- substitutional Sb at a Si site of the coincidence interface joining Si-terminated NiSi2(111) to Ti-terminated TiN(111), substituting for Si 2.6 Å from the interface plane, one solute atom per 0.88 nm², matched at 7:12 surface cells, rotated by 10.9°, TiN strained by -2.8% and -2.8%: r²SCAN (remark: not checked against measurements; an idealized interface, with no sites tried inside the TiN) segregation energy relative to a substitutional site in bulk NiSi2 (negative = favorable segregation) -0.51 eV